{"formula": "kagome Fe₃Sn₂", "xc": "DFT-PBEsol", "current-weighted MFP at room temperature [nm]": 5.0, "current spin polarization (majority spin positive) [%]": 56}
{"formula": "antiperovskite Mn₃NiN", "sg": "Pm3̄m", "xc": "DFT-PBEsol", "current-weighted MFP at room temperature [nm]": 1.1, "magnitude of the current spin polarization [%]": 0.0}
{"formula": "Y₂Fe₁₇C₃", "sg": "R3̄m", "xc": "DFT-PBEsol", "current-weighted MFP at room temperature [nm]": 2.8, "current spin polarization (majority spin positive) [%]": 82}
{"formula": "VPt₃", "sg": "Pm3̄m", "xc": "DFT-PBEsol", "current-weighted MFP at room temperature [nm]": 20, "current spin polarization (majority spin positive) [%]": -28}
{"formula": "MnCu4In", "sg": "P63mc", "xc": "DFT-PBEsol", "current-weighted MFP at room temperature [nm]": 12, "current spin polarization (majority spin positive) [%]": 67}
{"formula": "MnIr3", "sg": "Pm-3m", "xc": "DFT-PBEsol", "current-weighted MFP at room temperature [nm]": 4.2, "magnitude of the current spin polarization [%]": 0.0}
{"formula": "EuCuSn₂", "sg": "Cmcm", "xc": "DFT-PBEsol", "current-weighted MFP at room temperature [nm]": 6.2, "magnitude of the current spin polarization [%]": 0.0}
{"formula": "MnFe₃Co₄", "sg": "Im3̄m", "xc": "DFT-PBEsol", "current-weighted MFP at room temperature [nm]": 49, "current spin polarization (majority spin positive) [%]": 85}
{"formula": "Co₇Pt", "sg": "Fm3̄m", "xc": "DFT-PBEsol", "current-weighted MFP at room temperature [nm]": 42, "current spin polarization (majority spin positive) [%]": 90}
{"formula": "tau-Co₂₃B₆", "xc": "DFT-PBEsol", "current-weighted MFP at room temperature [nm]": 13, "current spin polarization (majority spin positive) [%]": 79}
{"formula": "Mn₂Ge", "sg": "P6̄2m", "xc": "DFT-PBEsol", "current-weighted MFP at room temperature [nm]": 5.1, "current spin polarization (majority spin positive) [%]": 53}
{"formula": "C15 YFe₂", "xc": "DFT-PBEsol", "current-weighted MFP at room temperature [nm]": 4.6, "current spin polarization (majority spin positive) [%]": 0.0}
{"formula": "L21 Ru₂MnGe", "xc": "DFT-PBEsol", "current-weighted MFP at room temperature [nm]": 3.5, "magnitude of the current spin polarization [%]": 0.0}
{"formula": "Fe5Rh3", "sg": "Im-3m", "xc": "DFT-PBEsol", "current-weighted MFP at room temperature [nm]": 51, "current spin polarization (majority spin positive) [%]": 90}
{"formula": "BaMnCuAs2", "sg": "I-4m2", "xc": "DFT-PBEsol", "current-weighted MFP at room temperature [nm]": 7.0, "current spin polarization (majority spin positive) [%]": 23}
{"formula": "Ni4Pd5", "sg": "I4/mmm", "xc": "DFT-PBEsol", "current-weighted MFP at room temperature [nm]": 36, "current spin polarization (majority spin positive) [%]": 77}
{"formula": "MnFe2", "sg": "C2/m", "xc": "DFT-PBEsol", "current-weighted MFP at room temperature [nm]": 2.3, "magnitude of the current spin polarization [%]": 0.0}
{"formula": "TiMnCo₂", "sg": "P4/mmm", "xc": "DFT-PBEsol", "current-weighted MFP at room temperature [nm]": 16, "current spin polarization (majority spin positive) [%]": -2}
{"formula": "Sc₂FeRh₅B₂", "sg": "P4/mbm", "xc": "DFT-PBEsol", "current-weighted MFP at room temperature [nm]": 7.1, "current spin polarization (majority spin positive) [%]": 41}
{"formula": "NiAs-type CrSb", "xc": "DFT-PBEsol", "current-weighted MFP at room temperature [nm]": 12, "magnitude of the current spin polarization [%]": 0.0}
{"formula": "HfMn₆Ge₆", "sg": "P6/mmm", "xc": "DFT-PBEsol", "current-weighted MFP at room temperature [nm]": 4.8, "magnitude of the current spin polarization [%]": 0.0}
{"formula": "Fe₅Ge", "sg": "P3̄m1", "xc": "DFT-PBEsol", "current-weighted MFP at room temperature [nm]": 7.7, "current spin polarization (majority spin positive) [%]": 44}
{"formula": "NiCu", "sg": "P4/nmm", "xc": "DFT-PBEsol", "current-weighted MFP at room temperature [nm]": 45, "current spin polarization (majority spin positive) [%]": 88}
{"formula": "Ta₃MnRu₄", "sg": "Pmmm", "xc": "DFT-PBEsol", "current-weighted MFP at room temperature [nm]": 5.0, "magnitude of the current spin polarization [%]": 0.0}
{"formula": "Fe₆Si₂B", "sg": "P6̄2m", "xc": "DFT-PBEsol", "current-weighted MFP at room temperature [nm]": 8.5, "current spin polarization (majority spin positive) [%]": 86}
{"formula": "Co₂FeSi", "sg": "P4/mmm", "xc": "DFT-PBEsol", "current-weighted MFP at room temperature [nm]": 11, "current spin polarization (majority spin positive) [%]": 64}
{"formula": "MnFeGa", "sg": "Pnma", "xc": "DFT-PBEsol", "current-weighted MFP at room temperature [nm]": 8.8, "current spin polarization (majority spin positive) [%]": 73}
{"formula": "CoNi₅", "sg": "Cmmm", "xc": "DFT-PBEsol", "current-weighted MFP at room temperature [nm]": 71, "current spin polarization (majority spin positive) [%]": 89}
{"formula": "Cr₂TiS₄", "sg": "C2/m", "xc": "DFT-PBEsol", "current-weighted MFP at room temperature [nm]": 3.7, "current spin polarization (majority spin positive) [%]": 2}
{"formula": "CuAl2-type FeGe₂", "xc": "DFT-PBEsol", "current-weighted MFP at room temperature [nm]": 10, "magnitude of the current spin polarization [%]": 0.0}
{"formula": "VAu₄", "sg": "I4/m", "xc": "DFT-PBEsol", "current-weighted MFP at room temperature [nm]": 4.5, "magnitude of the current spin polarization [%]": 0.0}
{"formula": "MnZn₂", "sg": "I4₁/amd", "xc": "DFT-PBEsol", "current-weighted MFP at room temperature [nm]": 8.2, "magnitude of the current spin polarization [%]": 0.0}